Simulation summary

- amorphous Ga-Zn oxide (Ga:Zn = 1:5), Zn atom (bonded to 4 O; 3.78 Å from the defect) (the lower in coupling of 2 such) at an O vacancy (charge +2; the missing O was bonded to 1 Ga and 2 Zn; nearest metals Zn at 2.0 Å, Zn at 2.7 Å, Ga at 2.7 Å, Zn at 2.8 Å and Zn at 3.0 Å): HSE06 on r²SCAN geometries (remark: such values missed their lab check; a learned potential made the glass; includes a lasting rearrangement of the glass) quadrupole coupling C_Q of ⁶⁷Zn -36.8 MHz